Relaxed structures from a DFT study of Pt on Hf's site in HfZrO4 (P21)

They can include metastable forms and reference structures, such as a clean host or a free molecule. Learned potentials proposed many of the starting structures, and made any amorphous part.

A periodic cell (Hf31O128PtZr32, charge -3, atomic moments summing to 0.9 μB), relaxed in r2SCAN:
192
Lattice="10.1016 -10.1551 -0.0009 -10.1016 -10.1551 0.0009 -10.097 0 -10.5312" pbc="T T T"
Pt -17.945 -10.526 -10.523
Hf -13.944 -15.261 -10.369
Hf -8.912 -15.191 -10.369
Hf -3.867 -10.166 -10.358
Hf -13.987 -10.139 -10.371
Hf -8.923 -10.136 -10.372
Hf -13.94 -5.032 -10.356
Hf -8.907 -5.064 -10.346
O -7.908 -6.919 -9.852
O -7.829 -16.895 -9.786
O -2.86 -11.976 -9.848
O -12.931 -11.943 -9.837
O -7.9 -11.923 -9.841
O -12.931 -6.856 -9.836
O -2.837 -6.891 -9.827
O -7.96 -2.296 -9.838
O -15.342 -8.842 -9.371
O -10.285 -13.919 -9.337
O -5.238 -13.94 -9.345
O -10.296 -8.875 -9.347
O -5.256 -8.88 -9.34
O -10.328 -3.85 -9.326
O -5.221 -3.83 -9.33
O -0.374 -8.757 -9.156
O -5.187 -16.458 -9.114
O -10.241 -16.431 -9.135
O -0.264 -11.513 -9.073
O -15.283 -11.441 -9.125
O -10.283 -11.398 -9.149
O -5.243 -11.417 -9.126
O -10.278 -6.36 -9.127
O -5.222 -6.358 -9.127
O -7.874 -19.501 -8.605
O -12.974 -14.53 -8.612
O -7.926 -14.455 -8.605
O -2.895 -14.53 -8.59
O -7.946 -9.451 -8.611
O -2.949 -9.503 -8.574
O -12.996 -9.433 -8.626
O -7.998 -4.518 -8.535
Zr -8.938 -17.784 -8.128
Zr -13.952 -12.695 -8.065
Zr -8.916 -12.654 -8.077
Zr -3.854 -12.67 -8.069
Zr -13.961 -7.59 -8.068
Zr -8.903 -7.597 -8.072
Zr -3.842 -7.625 -8.073
Zr -8.977 -2.548 -8.062
Zr -16.339 -10.142 -7.783
Zr -11.288 -10.128 -7.756
Zr -1.128 -10.134 -7.787
Zr -11.259 -15.223 -7.738
Zr -6.247 -15.22 -7.739
Zr -6.223 -10.131 -7.735
Zr -11.28 -5.077 -7.735
Zr -6.233 -5.084 -7.735
O -7.215 -17.034 -7.172
O -12.252 -11.975 -7.2
O -7.205 -11.964 -7.192
O -2.181 -12.005 -7.161
O -12.244 -6.918 -7.191
O -7.186 -6.933 -7.19
O -2.158 -6.891 -7.186
O -7.22 -1.817 -7.228
O -4.875 -13.953 -6.674
O -9.911 -13.949 -6.67
O -14.964 -8.876 -6.695
O -9.919 -8.88 -6.708
O -4.865 -8.873 -6.659
O -9.931 -3.816 -6.654
O -4.87 -3.802 -6.681
O 0.231 -8.88 -6.625
O -9.914 -16.49 -6.464
O -4.842 -16.494 -6.463
O -14.95 -11.422 -6.472
O -9.907 -11.414 -6.515
O -4.857 -11.406 -6.465
O 0.187 -11.414 -6.459
O -4.845 -6.337 -6.464
O -9.894 -6.348 -6.449
O -7.247 -14.489 -5.957
O -2.202 -14.498 -5.964
O -12.299 -9.412 -5.98
O -7.244 -9.402 -5.979
O -2.196 -9.396 -5.97
O 2.873 -9.424 -5.969
O -7.247 -4.338 -5.959
O -2.199 -4.322 -5.972
Hf -6.23 -17.768 -5.461
Hf -11.27 -12.678 -5.452
Hf -6.233 -2.519 -5.466
Hf -6.225 -12.679 -5.436
Hf -1.179 -12.687 -5.443
Hf -11.243 -7.619 -5.414
Hf -6.212 -7.604 -5.427
Hf -1.167 -7.617 -5.446
Hf -8.925 -15.232 -5.095
Hf -3.871 -15.227 -5.092
Hf -8.927 -10.161 -5.14
Hf -13.983 -10.14 -5.108
Hf -3.877 -10.133 -5.101
Hf 1.175 -10.133 -5.112
Hf -8.918 -5.1 -5.062
Hf -3.869 -5.064 -5.101
O -2.824 -17.02 -4.567
O -7.931 -11.991 -4.606
O -2.852 -11.934 -4.563
O 2.203 -11.936 -4.587
O -2.844 -6.871 -4.564
O 2.198 -6.885 -4.575
O -2.854 -1.793 -4.585
O -7.875 -6.891 -4.545
O -0.191 -13.962 -4.071
O -5.241 -13.947 -4.071
O -10.252 -8.897 -4.132
O -5.25 -8.858 -4.051
O -0.205 -8.873 -4.054
O 4.854 -8.871 -4.084
O -5.229 -3.771 -4.095
O -0.204 -3.798 -4.061
O -10.319 -11.42 -3.951
O -5.218 -16.495 -3.867
O -5.245 -11.395 -3.874
O -0.183 -11.412 -3.871
O 4.867 -11.401 -3.875
O -5.214 -6.31 -3.862
O -0.181 -6.337 -3.861
O -0.139 -16.522 -3.817
O -2.895 -19.592 -3.365
O -2.876 -14.511 -3.35
O 2.18 -14.46 -3.369
O -7.944 -9.555 -3.393
O 2.148 -9.443 -3.351
O -7.964 -14.573 -3.335
O -2.897 -9.436 -3.342
O -2.891 -4.365 -3.342
Zr -3.849 -17.76 -2.795
Zr -8.965 -12.665 -2.815
Zr -3.867 -12.671 -2.814
Zr 1.184 -12.666 -2.815
Zr -3.873 -7.595 -2.802
Zr 1.182 -7.597 -2.803
Zr -3.855 -2.501 -2.807
Zr -8.812 -7.706 -2.689
Zr -6.241 -15.229 -2.474
Zr -1.162 -15.25 -2.464
Zr -11.258 -10.161 -2.477
Zr -1.184 -10.136 -2.474
Zr 3.869 -10.127 -2.484
Zr -6.21 -4.978 -2.486
Zr -6.269 -10.175 -2.396
Zr -1.179 -5.055 -2.447
O -7.142 -12.14 -2.01
O 2.91 -6.944 -1.953
O -2.2 -17.003 -1.901
O -2.146 -11.979 -1.94
O 2.892 -11.964 -1.94
O -2.146 -6.912 -1.932
O -7.195 -6.673 -1.935
O -2.201 -1.827 -1.903
O -10.133 -8.763 -1.563
O -4.841 -13.969 -1.411
O 0.188 -13.943 -1.419
O -9.938 -11.464 -1.36
O -4.881 -8.876 -1.383
O 0.18 -8.875 -1.41
O 5.224 -8.871 -1.418
O -4.841 -3.759 -1.399
O 0.216 -3.823 -1.385
O -4.855 -16.501 -1.201
O 0.219 -16.479 -1.159
O -4.803 -11.423 -1.234
O 0.2 -11.403 -1.211
O 5.228 -11.392 -1.21
O -4.811 -6.296 -1.212
O 0.205 -6.343 -1.193
O -7.463 -8.86 -1.039
O -2.19 -14.473 -0.694
O 2.858 -14.412 -0.707
O -2.203 -9.407 -0.706
O 2.85 -9.414 -0.709
O 7.861 -9.422 -0.698
O 2.92 -4.464 -0.683
O -2.174 -4.333 -0.699
Hf -1.13 -17.828 -0.167
Hf -6.175 -12.748 -0.195
Hf -1.173 -12.679 -0.186
Hf 3.882 -12.66 -0.167
Hf -1.168 -7.603 -0.173
Hf 3.883 -7.61 -0.183
Hf -6.209 -7.493 -0.195
Hf -1.089 -2.465 -0.166

A periodic cell (Hf31O128PtZr32, charge -1, atomic moments summing to 0.9 μB), relaxed in r2SCAN:
192
Lattice="10.1016 -10.1551 -0.0009 -10.1016 -10.1551 0.0009 -10.097 0 -10.5312" pbc="T T T"
Hf -13.957 -15.26 -10.362
Hf -8.934 -15.198 -10.361
Hf -3.877 -10.154 -10.353
Hf -13.987 -10.145 -10.371
Hf -8.926 -10.137 -10.361
Hf -13.974 -5.072 -10.368
Hf -8.913 -5.046 -10.342
Pt -18.858 -10.39 -10.24
O -7.914 -6.899 -9.851
O -7.906 -17.005 -9.828
O -2.831 -11.957 -9.836
O -12.955 -11.941 -9.83
O -7.899 -11.943 -9.836
O -12.952 -6.873 -9.835
O -2.849 -6.887 -9.824
O -7.903 -2.248 -9.824
O -5.242 -13.96 -9.342
O -10.296 -13.918 -9.329
O -15.343 -8.879 -9.326
O -10.301 -8.867 -9.339
O -5.264 -8.885 -9.336
O -10.33 -3.791 -9.303
O -5.228 -3.831 -9.33
O -15.36 -11.431 -9.152
O -0.123 -11.385 -9.158
O -5.236 -16.5 -9.13
O -10.263 -16.425 -9.135
O -10.282 -11.399 -9.133
O -5.236 -11.431 -9.129
O -0.404 -8.744 -9.142
O -5.228 -6.358 -9.121
O -10.291 -6.335 -9.137
O -7.948 -19.606 -8.622
O -12.989 -14.519 -8.606
O -7.939 -14.498 -8.607
O -2.908 -14.54 -8.603
O -2.962 -9.498 -8.567
O -12.999 -9.445 -8.615
O -7.947 -9.448 -8.606
O -7.996 -4.502 -8.53
Zr -8.969 -17.762 -8.098
Zr -13.971 -12.686 -8.069
Zr -8.918 -12.666 -8.066
Zr -3.854 -12.682 -8.069
Zr -13.972 -7.6 -8.07
Zr -8.915 -7.591 -8.073
Zr -3.857 -7.621 -8.063
Zr -8.91 -2.565 -8.028
Zr -11.282 -15.207 -7.728
Zr -6.243 -15.231 -7.739
Zr -16.323 -10.143 -7.734
Zr -11.29 -10.136 -7.739
Zr -6.23 -10.14 -7.736
Zr -1.172 -10.099 -7.728
Zr -11.289 -5.062 -7.737
Zr -6.225 -5.09 -7.723
O -7.22 -17.073 -7.196
O -12.26 -11.986 -7.191
O -7.207 -11.977 -7.187
O -2.131 -12 -7.213
O -12.259 -6.907 -7.198
O -7.193 -6.933 -7.189
O -2.166 -6.887 -7.179
O -7.201 -1.828 -7.197
O -4.875 -13.958 -6.679
O -9.916 -13.946 -6.664
O -14.966 -8.878 -6.67
O -9.923 -8.874 -6.695
O -4.877 -8.877 -6.659
O -4.865 -3.801 -6.667
O 0.214 -8.872 -6.612
O -9.923 -3.809 -6.648
O -9.912 -16.482 -6.468
O -4.858 -16.495 -6.469
O -14.951 -11.413 -6.472
O -9.909 -11.41 -6.47
O -4.845 -11.416 -6.471
O 0.196 -11.409 -6.469
O -9.905 -6.337 -6.469
O -4.856 -6.34 -6.452
O -7.251 -14.49 -5.964
O -2.205 -14.483 -5.969
O -12.308 -9.408 -5.976
O -7.249 -9.414 -5.964
O -2.205 -9.388 -5.966
O 2.857 -9.42 -5.979
O -7.247 -4.328 -5.953
O -2.199 -4.322 -5.955
Hf -6.233 -17.764 -5.45
Hf -11.271 -12.679 -5.431
Hf -6.217 -12.687 -5.441
Hf -1.173 -12.682 -5.442
Hf -11.274 -7.606 -5.444
Hf -6.226 -7.614 -5.426
Hf -1.169 -7.596 -5.428
Hf -6.217 -2.533 -5.436
Hf -8.927 -15.22 -5.093
Hf -3.877 -15.228 -5.102
Hf -13.978 -10.142 -5.092
Hf -8.928 -10.145 -5.107
Hf -3.885 -10.139 -5.096
Hf 1.171 -10.139 -5.095
Hf -8.928 -5.073 -5.089
Hf -3.873 -5.071 -5.089
O -2.85 -17.025 -4.574
O -7.895 -11.949 -4.568
O -2.844 -11.935 -4.577
O 2.207 -11.949 -4.572
O -7.901 -6.863 -4.576
O -2.851 -6.868 -4.555
O 2.197 -6.869 -4.571
O -2.845 -1.787 -4.561
O -5.243 -13.956 -4.076
O -0.193 -13.945 -4.064
O -10.288 -8.875 -4.122
O -5.251 -8.876 -4.059
O 4.847 -8.88 -4.077
O -5.239 -3.796 -4.062
O -0.192 -3.788 -4.058
O -0.206 -8.868 -4.048
O -5.226 -16.501 -3.871
O -0.193 -16.486 -3.864
O -10.28 -11.409 -3.866
O -5.232 -11.417 -3.875
O -0.178 -11.408 -3.866
O 4.878 -11.419 -3.863
O -5.23 -6.337 -3.851
O -0.184 -6.327 -3.86
O -2.889 -14.512 -3.356
O -2.892 -19.586 -3.35
O -7.948 -14.527 -3.336
O 2.155 -14.521 -3.337
O -7.96 -9.453 -3.341
O -2.9 -9.441 -3.342
O 2.154 -9.443 -3.349
O -2.888 -4.36 -3.338
Zr -3.863 -17.756 -2.794
Zr -8.907 -12.657 -2.797
Zr -3.862 -12.675 -2.814
Zr 1.184 -12.672 -2.803
Zr -8.939 -7.6 -2.793
Zr -3.876 -7.605 -2.785
Zr 1.179 -7.597 -2.798
Zr -3.85 -2.522 -2.79
Zr -6.235 -15.239 -2.482
Zr -1.188 -15.211 -2.457
Zr -6.262 -10.159 -2.456
Zr -11.272 -10.116 -2.472
Zr -1.186 -10.131 -2.469
Zr 3.869 -10.14 -2.475
Zr -6.237 -5.07 -2.459
Zr -1.175 -5.044 -2.451
O -2.196 -17.008 -1.908
O -7.165 -12.039 -1.933
O -2.149 -11.979 -1.934
O 2.897 -11.982 -1.927
O -7.214 -6.913 -1.921
O -2.159 -6.891 -1.922
O 2.906 -6.941 -1.948
O -2.116 -1.834 -1.922
O -10.08 -8.749 -1.534
O -4.849 -13.975 -1.419
O 0.178 -13.928 -1.401
O -4.897 -8.885 -1.401
O 0.176 -8.864 -1.401
O 5.226 -8.885 -1.411
O -4.865 -3.805 -1.408
O 0.199 -3.773 -1.387
O -4.86 -16.506 -1.199
O 0.198 -16.45 -1.195
O -9.833 -11.357 -1.206
O -4.82 -11.422 -1.222
O 0.195 -11.397 -1.203
O 5.255 -11.423 -1.202
O -4.867 -6.349 -1.189
O 0.204 -6.316 -1.196
O -2.202 -14.469 -0.692
O 2.852 -14.48 -0.702
O -7.247 -9.454 -0.696
O -2.214 -9.399 -0.706
O 2.847 -9.42 -0.707
O 7.874 -9.414 -0.69
O 2.901 -4.443 -0.698
O -2.194 -4.32 -0.694
Hf -1.15 -17.791 -0.169
Hf -6.168 -12.752 -0.205
Hf -1.177 -12.67 -0.173
Hf 3.879 -12.689 -0.171
Hf -6.266 -7.631 -0.16
Hf -1.171 -7.594 -0.173
Hf 3.872 -7.615 -0.175
Hf -1.136 -2.494 -0.171

A periodic cell (Hf31O128PtZr32, charge +1, atomic moments summing to 0.9 μB), relaxed in r2SCAN:
192
Lattice="10.1016 -10.1551 -0.0009 -10.1016 -10.1551 0.0009 -10.097 0 -10.5312" pbc="T T T"
Hf -13.956 -15.257 -10.366
Hf -8.935 -15.217 -10.357
Hf -13.99 -10.153 -10.361
Hf -8.929 -10.145 -10.362
Hf -3.88 -10.142 -10.37
Hf -13.971 -5.065 -10.365
Hf -8.929 -5.061 -10.359
Pt -18.961 -10.354 -10.108
O -7.908 -1.931 -9.862
O -7.894 -17.002 -9.809
O -7.899 -11.951 -9.831
O -12.952 -11.937 -9.829
O -2.822 -11.929 -9.81
O -12.957 -6.869 -9.831
O -7.907 -6.865 -9.842
O -2.85 -6.881 -9.839
O -10.174 -19.054 -9.473
O -10.309 -8.876 -9.351
O -10.304 -13.962 -9.325
O -5.243 -13.954 -9.333
O -15.383 -8.889 -9.328
O -5.24 -8.881 -9.335
O -10.3 -3.783 -9.307
O -5.227 -3.822 -9.335
O -10.302 -16.528 -9.125
O -5.236 -16.495 -9.133
O -15.346 -11.436 -9.138
O -10.282 -11.419 -9.126
O -5.226 -11.423 -9.125
O -0.122 -11.414 -9.085
O -10.289 -6.33 -9.138
O -5.234 -6.347 -9.127
O -12.992 -14.532 -8.605
O -7.949 -14.517 -8.6
O -2.897 -14.519 -8.613
O -13.017 -9.446 -8.614
O -7.942 -9.44 -8.616
O -2.862 -9.42 -8.621
O -7.938 -4.38 -8.6
O -7.951 -19.667 -8.541
Zr -8.922 -17.753 -8.075
Zr -13.956 -12.699 -8.064
Zr -8.92 -12.68 -8.062
Zr -3.872 -12.684 -8.064
Zr -13.966 -7.601 -8.062
Zr -8.922 -7.601 -8.075
Zr -3.866 -7.596 -8.073
Zr -8.895 -2.59 -7.974
Zr -11.284 -15.225 -7.729
Zr -6.241 -15.217 -7.734
Zr -16.277 -10.164 -7.698
Zr -11.294 -10.144 -7.742
Zr -6.237 -10.14 -7.74
Zr -1.218 -10.147 -7.696
Zr -11.294 -5.069 -7.737
Zr -6.218 -5.079 -7.726
O -7.209 -17.073 -7.199
O -12.258 -11.994 -7.186
O -7.213 -11.979 -7.185
O -2.14 -11.979 -7.191
O -12.266 -6.901 -7.203
O -7.207 -6.909 -7.196
O -2.163 -6.903 -7.179
O -7.189 -1.841 -7.188
O -9.92 -13.957 -6.664
O -4.873 -13.959 -6.676
O -14.959 -8.877 -6.657
O -9.927 -8.884 -6.712
O -4.866 -8.883 -6.678
O 0.151 -8.876 -6.706
O -4.866 -3.805 -6.662
O -9.928 -3.818 -6.646
O -9.899 -16.497 -6.47
O -4.864 -16.494 -6.472
O -14.948 -11.42 -6.461
O -9.913 -11.418 -6.456
O -4.851 -11.42 -6.467
O -9.906 -6.341 -6.473
O -4.856 -6.339 -6.46
O 0.198 -11.428 -6.438
O -7.255 -14.493 -5.967
O -2.207 -14.48 -5.972
O -12.311 -9.409 -5.984
O -7.251 -9.406 -5.965
O -2.207 -9.413 -5.956
O 2.845 -9.406 -5.981
O -7.263 -4.321 -5.971
O -2.199 -4.337 -5.958
Hf -6.227 -17.763 -5.434
Hf -11.274 -12.692 -5.426
Hf -6.225 -12.697 -5.445
Hf -1.178 -12.691 -5.413
Hf -11.28 -7.61 -5.45
Hf -6.226 -7.61 -5.441
Hf -1.179 -7.6 -5.434
Hf -6.213 -2.544 -5.419
Hf -8.936 -15.222 -5.094
Hf -3.878 -15.23 -5.101
Hf -8.927 -10.155 -5.116
Hf -13.973 -10.143 -5.086
Hf -3.892 -10.141 -5.099
Hf 1.177 -10.149 -5.093
Hf -8.928 -5.082 -5.087
Hf -3.872 -5.083 -5.086
O -2.859 -17.026 -4.578
O -7.879 -11.942 -4.55
O -2.852 -11.938 -4.569
O 2.21 -11.943 -4.565
O -7.895 -6.861 -4.578
O -2.862 -6.888 -4.551
O 2.198 -6.865 -4.569
O -2.833 -1.779 -4.55
O -10.276 -8.885 -4.162
O -5.247 -13.954 -4.071
O -0.189 -13.948 -4.059
O -5.258 -8.884 -4.075
O -0.201 -8.875 -4.081
O 4.842 -8.88 -4.071
O -5.244 -3.809 -4.058
O -0.193 -3.794 -4.058
O -5.237 -16.494 -3.869
O -0.205 -16.485 -3.874
O -5.232 -11.419 -3.869
O -0.181 -11.413 -3.853
O 4.879 -11.422 -3.858
O -0.19 -6.336 -3.867
O -10.257 -11.418 -3.834
O -5.235 -6.35 -3.847
O -2.898 -19.568 -3.36
O -2.888 -14.505 -3.359
O -7.948 -14.513 -3.342
O 2.155 -14.53 -3.334
O -2.919 -9.451 -3.331
O -7.953 -9.443 -3.317
O 2.151 -9.445 -3.346
O -2.891 -4.364 -3.341
Zr -3.878 -17.748 -2.799
Zr -8.902 -12.672 -2.786
Zr -3.851 -12.686 -2.807
Zr 1.186 -12.673 -2.792
Zr -8.946 -7.587 -2.816
Zr -3.886 -7.624 -2.783
Zr 1.177 -7.603 -2.803
Zr -3.856 -2.528 -2.791
Zr -6.242 -15.231 -2.476
Zr -1.183 -15.199 -2.462
Zr -6.26 -10.188 -2.521
Zr -11.294 -10.122 -2.495
Zr -1.19 -10.139 -2.471
Zr 3.864 -10.144 -2.471
Zr -6.243 -5.078 -2.46
Zr -1.18 -5.051 -2.468
O -2.207 -16.986 -1.915
O -7.185 -11.996 -1.914
O -2.154 -11.978 -1.922
O 2.898 -11.986 -1.921
O -7.22 -6.947 -1.891
O -2.173 -6.892 -1.926
O 2.884 -6.911 -1.932
O -2.119 -1.848 -1.916
O -10.124 -8.728 -1.618
O -4.864 -13.966 -1.415
O 0.183 -13.931 -1.395
O -5.016 -8.9 -1.391
O 0.159 -8.866 -1.413
O 5.216 -8.878 -1.414
O -4.872 -3.81 -1.404
O 0.183 -3.761 -1.394
O -4.877 -16.496 -1.198
O 0.194 -16.449 -1.201
O -4.841 -11.426 -1.212
O 0.189 -11.399 -1.198
O 5.26 -11.423 -1.198
O -4.858 -6.348 -1.187
O 0.189 -6.316 -1.206
O -9.885 -11.314 -1.104
O -2.207 -14.462 -0.7
O 2.847 -14.496 -0.694
O -2.25 -9.382 -0.719
O 2.839 -9.411 -0.707
O 7.857 -9.396 -0.718
O -2.196 -4.326 -0.695
O 2.856 -4.349 -0.705
O -7.467 -9.457 -0.594
Hf -1.172 -17.779 -0.236
Hf -6.156 -12.735 -0.198
Hf -1.172 -12.679 -0.166
Hf 3.874 -12.688 -0.171
Hf -1.181 -7.597 -0.179
Hf 3.866 -7.615 -0.173
Hf -1.176 -2.523 -0.168
Hf -6.226 -7.564 -0.127

A periodic cell (Hf15O64PtZr16), relaxed in r2SCAN with forces of up to 0.21 eV/Å left:
96
Lattice="-0.0046 0 10.5321 10.0993 0 5.2652 -0.0023 10.1551 5.266" pbc="T T T"
O 2.097 0.703 1.789
Zr 1.117 2.546 2.43
Zr 3.837 0.012 2.772
O 2.867 3.234 3.334
O 5.207 1.272 3.852
O 0.178 6.383 3.854
O 0.2 1.295 3.956
O 0.176 3.842 4.064
O 2.82 0.74 4.509
O 7.888 0.756 4.58
O 2.854 5.809 4.562
Hf 3.846 2.549 5.081
Hf 1.141 0.037 5.445
Hf 6.201 0.013 5.429
Hf 1.168 5.106 5.437
O 2.186 3.299 5.984
O 7.233 3.28 5.989
O 2.214 8.332 5.986
O 4.809 1.277 6.444
O 4.863 6.354 6.45
O 9.625 1.456 6.729
O 4.858 3.813 6.677
O 7.096 0.648 7.23
O 2.133 0.725 7.176
O 2.156 5.836 7.178
O 7.209 5.809 7.182
Zr 6.214 2.538 7.746
Zr 6.238 7.642 7.712
Zr 1.147 7.657 7.747
Zr 1.172 2.561 7.767
Zr 8.898 0.074 8.076
Zr 3.857 5.094 8.056
Zr 8.91 5.113 8.069
O 2.874 3.257 8.621
O 7.91 3.284 8.63
O 2.882 8.326 8.588
O 7.983 8.341 8.579
O 5.17 1.274 9.133
O 0.175 6.364 9.121
O 5.232 6.356 9.104
O 0.224 1.275 9.287
O 0.18 3.825 9.329
O 5.217 3.808 9.345
O 0.186 8.917 9.295
O 5.24 8.9 9.291
O 2.867 0.666 9.794
O 7.874 0.784 9.83
O 2.847 5.832 9.818
O 7.891 5.842 9.837
Hf 3.878 7.623 10.339
Hf 8.923 7.645 10.335
Hf 3.84 2.537 10.381
Hf 8.925 2.579 10.374
Hf 6.204 0.018 10.696
Hf 1.162 5.105 10.689
Hf 6.212 5.075 10.691
O 2.177 3.3 11.231
O 7.242 3.288 11.248
O 7.236 8.349 11.194
O 2.2 8.384 11.206
O 4.838 1.275 11.734
O 4.849 6.345 11.708
O 9.888 6.403 11.734
O 9.863 1.313 11.806
O 9.935 8.995 11.799
O 4.852 3.8 11.937
O 9.917 3.846 11.937
O 4.856 8.877 11.895
O 2.156 5.798 12.436
O 7.19 0.692 12.458
O 7.189 5.774 12.452
Zr 6.226 2.544 13.012
Zr 1.191 7.639 12.951
Zr 6.239 7.628 12.969
Zr 3.848 5.074 13.318
Zr 8.895 5.093 13.333
Zr 3.854 10.145 13.297
Zr 8.922 0.054 13.366
O 2.922 8.283 13.849
O 7.977 8.297 13.817
O 7.936 3.241 13.887
O 5.23 6.346 14.377
O 0.265 8.917 14.53
O 5.228 3.812 14.603
O 5.277 8.887 14.564
O 7.893 5.819 15.104
Hf 3.923 7.608 15.581
Hf 8.915 7.637 15.614
Hf 8.933 2.551 15.681
Pt 1.271 9.973 15.909
Hf 6.22 5.069 15.97
O 7.231 8.365 16.464
O 9.906 6.396 16.98
O 9.925 3.896 17.188
O 4.848 8.892 17.169
O 9.899 8.928 17.173

A periodic cell (Hf15O64PtZr16, charge -2), relaxed in r2SCAN with forces of up to 0.11 eV/Å left:
96
Lattice="-0.0046 0 10.5321 10.0993 0 5.2652 -0.0023 10.1551 5.266" pbc="T T T"
O 2.154 0.773 1.918
Zr 1.116 2.596 2.424
Zr 3.853 0.028 2.766
O 2.92 3.148 3.268
O 0.218 1.335 3.912
O 5.228 1.273 3.851
O 0.189 6.434 3.889
O 0.211 3.908 4.053
O 2.989 5.539 4.548
O 2.868 0.699 4.556
O 7.868 0.76 4.584
Hf 3.847 2.555 5.065
Hf 6.198 0.02 5.44
Hf 1.159 0.06 5.434
Hf 1.234 5.208 5.502
O 2.158 3.23 5.912
O 2.032 7.317 5.887
O 7.233 3.284 5.967
O 4.814 1.286 6.455
O 4.835 6.316 6.484
O 9.616 1.485 6.709
O 4.86 3.802 6.676
O 2.115 0.699 7.209
O 7.104 0.662 7.229
O 7.198 5.812 7.191
O 1.99 5.43 7.423
Zr 6.233 2.543 7.734
Zr 1.157 2.634 7.723
Zr 1.152 7.595 7.719
Zr 6.226 7.636 7.728
Zr 3.834 0.02 8.083
Zr 8.923 0.089 8.07
Zr 3.857 5.039 8.098
Zr 8.926 5.156 8.091
O 2.882 8.301 8.53
O 2.929 3.16 8.612
O 7.928 3.315 8.613
O 7.972 8.334 8.602
O -0.004 1.476 8.974
O 5.21 1.285 9.134
O 5.235 6.359 9.126
O 0.165 6.426 9.172
O 5.225 3.819 9.346
O 0.185 3.906 9.339
O 5.24 8.896 9.302
O 0.172 8.964 9.323
O 2.893 0.699 9.85
O 7.879 0.796 9.815
O 7.901 5.864 9.845
O 2.866 5.836 9.868
Hf 3.869 7.632 10.344
Hf 3.829 2.516 10.382
Hf 8.959 2.624 10.358
Hf 8.975 7.712 10.359
Hf 6.204 0.018 10.674
Hf 6.235 5.094 10.697
Hf 1.146 5.157 10.714
O 7.25 3.296 11.229
O 2.188 3.354 11.22
O 2.18 8.363 11.206
O 7.255 8.375 11.224
O 4.859 1.263 11.735
O 9.888 1.326 11.693
O 4.843 6.363 11.711
O 9.774 6.396 11.805
O 4.877 3.794 11.923
O 9.874 3.867 11.907
O 4.837 8.889 11.911
O 9.986 8.959 11.898
O 7.197 0.716 12.447
O 2.129 5.822 12.486
O 7.148 5.78 12.48
Zr 6.242 2.558 13.007
Zr 1.162 7.704 13.002
Zr 6.222 7.653 12.992
Zr 8.933 0.079 13.335
Zr 3.848 5.046 13.279
Zr 8.892 5.13 13.346
O 7.953 8.33 13.848
O 7.895 3.322 13.891
O 2.919 8.263 13.875
O 5.216 6.361 14.39
O 5.246 3.809 14.586
O 5.262 8.899 14.567
O 0.277 8.995 14.585
O 7.881 5.866 15.12
Hf 8.947 2.544 15.631
Hf 3.849 7.51 15.596
Hf 8.914 7.685 15.621
Hf 6.218 5.061 15.969
Pt 1.387 9.957 16.113
O 7.219 8.385 16.496
O 9.883 6.441 17.022
O 9.918 3.935 17.18
O 4.789 8.858 17.154
O 9.895 8.954 17.184
